First-principles data

Crystal	Space group	Functional	Formation enthalpy [eV per atom]
NiCd	Fd-3m	r2SCAN	-0.01
V₅W₂Cr	I4/mmm	r2SCAN	-0.01
Pt₆AlSn	P4/mmm	r2SCAN	-0.56
Zr₆RuCu₅	Cmmm	r2SCAN	-0.20
BaLaCuSi₃	Fmmm	r2SCAN	-0.61
RbKNa2I4	P2/m	r²SCAN+rVV10	-1.57
Ta2V3Ni	R-3m	r2SCAN	-0.16
C14H13BClF2N3O	P-1	r²SCAN+rVV10	-0.37
Rb₂Pu₃ZrO₁₂	R3̄	r²SCAN+U	-2.70
LiTh₂Ir₄Si₃	P4̄m2	r2SCAN	-1.05
CrIrO₄	I4₁md	r²SCAN+U	-1.59
HfNi₆Sn	P4/mmm	r2SCAN	-0.31